DFT results

1. monoclinic zirconium dioxide, complex formed by C incorporated on the O sublattice and Hf incorporated on the Zr sublattice, charge +1, spin 1/2, on the O site with 3 Zr at a mean 2.09 Å, about C1 symmetry, nucleus: O with 1 C at 1.44 Å and 3 Zr at 2.23 to 2.24 Å, 1.44 Å from the atom with the most spin: r2SCAN on HSE06 geometries quadrupole coupling eQVzz/h of ¹⁷O -7.17 MHz, net spin on the atom (in its Voronoi cell) 0.077 electrons
2. IGZO [P2/m], complex formed by W incorporated on the In sublattice and a missing Ga atom, Ga and Zn ordered in rows, charge -1, spin 1/2, on the In site with 6 O at a mean 2.19 Å, about C1 symmetry, nucleus: O with 1 W at 1.98 Å, 1 Zn at 2.08 Å and 2 In at 2.22 to 2.23 Å, 1.98 Å from the atom with the most spin: r2SCAN on HSE06 geometries (remark: sensitive to the k-mesh) quadrupole coupling eQVzz/h of ¹⁷O 1.30 MHz, net spin on the atom (in its Voronoi cell) 0.050 electrons
3. anatase TiO2 [I41/amd], Mn on Ti's site, charge -2, spin 5/2, about D2d symmetry, nucleus: O with 2 Ti at 1.86 to 1.87 Å and 1 Mn at 2.19 Å, 2.19 Å from the atom with the most spin, mean of 2 alike: PBEsol on HSE06 geometries (remark: the sign means little, as η is near 1) quadrupole coupling eQVzz/h of ¹⁷O 0.94 MHz
4. hafnia [Pca2₁], W incorporated on the Hf sublattice, charge -3, spin 1/2, about C1 symmetry, nucleus: O with 1 W at 2.03 Å and 3 Hf at 2.04 to 2.86 Å, 2.03 Å from the atom with the most spin: DD-PBE0 on HSE06 geometries (remark: the electron may be partly the host's own; the sign means little, as η is near 1) quadrupole coupling eQVzz/h of ¹⁷O -2.76 MHz
5. monoclinic gallium(III) oxide, complex formed by Ca incorporated on the Ga sublattice and a missing Ga atom, charge -1, spin 1/2, on the Ga site with 4 O at a mean 1.84 Å and the Ga site with 6 O at a mean 2.00 Å, about C1 symmetry, nucleus: O with 1 O at 1.30 Å and 1 Ga at 1.97 Å, 1.3 Å from the atom with the most spin: r2SCAN on HSE06 geometries quadrupole coupling eQVzz/h of ¹⁷O -13.8 MHz, net spin on the atom (in its Voronoi cell) 0.459 electrons
6. rutile stannic oxide, complex formed by Zn incorporated on the Sn sublattice and a missing O atom, charge +1, spin 1/2, about Cs symmetry, nucleus: O with 2 Sn at 2.15 to 2.17 Å and 1 Zn at 2.30 Å, with the most spin: r2SCAN on HSE06 geometries quadrupole coupling eQVzz/h of ¹⁷O -11.6 MHz, net spin on the atom (in its Voronoi cell) 0.813 electrons
7. cubic yttria [Ia3̄], complex formed by N incorporated on the O sublattice and N incorporated on the O sublattice, charge -1, spin 1/2, about C2 symmetry, nucleus: O with 4 Y at 2.28 to 2.32 Å, 4.59 Å from the atom with the most spin, mean of 2 alike: r2SCAN on HSE06 geometries (remark: this charge is never the stable one) quadrupole coupling eQVzz/h of ¹⁷O -0.78 MHz, net spin on the atom (in its Voronoi cell) 0.011 electrons
8. ordered Hf₀.₅Zr₀.₅O₂ [Pc], complex formed by La incorporated on the Zr sublattice and Ti incorporated on the Hf sublattice, polar orthorhombic phase, Hf and Zr in alternate (001) planes, charge 0, spin 1/2, about C1 symmetry, nucleus: O with 2 Zr at 2.05 to 2.18 Å and 1 Hf at 2.11 Å, 2.62 Å from the atom with the most spin: DD-PBE0 on HSE06 geometries (remark: a lower, rearranged state exists; the sign means little, as η is near 1) quadrupole coupling eQVzz/h of ¹⁷O 1.04 MHz
9. zircon-type hafnium orthosilicate, complex formed by a Si antisite on the Hf site and Y incorporated on the Hf sublattice, charge 0, spin 1/2, about Cs symmetry, nucleus: O with 1 Si at 1.70 Å and 1 Y at 2.50 Å, with the most spin: r2SCAN on HSE06 geometries (remark: a lower, rearranged state exists) quadrupole coupling eQVzz/h of ¹⁷O -12.5 MHz, net spin on the atom (in its Voronoi cell) 0.761 electrons
10. low quartz (silicon dioxide), complex formed by S incorporated on the O sublattice and an O self-interstitial, charge +1, spin 1/2, about C1 symmetry, nucleus: O with 2 Si at 1.62 Å, 3.07 Å from the atom with the most spin: r2SCAN on HSE06 geometries quadrupole coupling eQVzz/h of ¹⁷O -4.98 MHz, net spin on the atom (in its Voronoi cell) 0.026 electrons
11. alpha-quartz germania, S incorporated on the O sublattice, charge +1, spin 1/2, about C1 symmetry, nucleus: O with 2 Ge at 1.74 to 1.75 Å, 2.98 Å from the atom with the most spin: r2SCAN on HSE06 geometries (remark: a lower, rearranged state exists) quadrupole coupling eQVzz/h of ¹⁷O -7.08 MHz, net spin on the atom (in its Voronoi cell) 0.038 electrons
12. zirconium orthosilicate [I4₁/amd], complex formed by P incorporated on the Si sublattice and P incorporated on the Si sublattice, charge +1, spin 1/2, about Cs symmetry, nucleus: O with 1 Si at 1.61 Å and 2 Zr at 2.19 to 2.21 Å, 2.21 Å from the atom with the most spin, mean of 2 alike: PBEsol on HSE06 geometries (remark: this charge is never the stable one; the sign means little, as η is near 1) quadrupole coupling eQVzz/h of ¹⁷O 2.58 MHz
13. hexagonal lanthana [P3̄m1], complex formed by Zr incorporated on the La sublattice and a H interstitial defect, charge +1, spin 1/2, about C1 symmetry, nucleus: O with 1 H at 1.02 Å and 5 La at 2.47 to 2.94 Å, 1.02 Å from the atom with the most spin: r2SCAN on HSE06 geometries (remark: this charge is never the stable one) quadrupole coupling eQVzz/h of ¹⁷O -6.14 MHz, net spin on the atom (in its Voronoi cell) 0.103 electrons
14. alpha-aluminum oxide, complex formed by Ge incorporated on the Al sublattice and Hf incorporated on the Al sublattice, charge -1, spin 1/2, about C3 symmetry, nucleus: O with 4 Al at 1.81 to 2.02 Å, 4.2 Å from the atom with the most spin, mean of 3 alike: PBEsol on HSE06 geometries (remark: the sign means little, as η is near 1) quadrupole coupling eQVzz/h of ¹⁷O 2.02 MHz
15. zinc(II) oxide, complex formed by In incorporated on the Zn sublattice and N incorporated on the O sublattice, charge +1, spin 1/2, about C1 symmetry, nucleus: O with 4 Zn at 1.97 to 1.99 Å, 3.14 Å from the atom with the most spin: r2SCAN on HSE06 geometries quadrupole coupling eQVzz/h of ¹⁷O 0.37 MHz, net spin on the atom (in its Voronoi cell) 0.041 electrons